Simulation summary

Compound & Space group & Theory & Bulk modulus K [GPa] \\
\hline
La2PtAl6 & P-3m1 & r2SCAN & 77 \\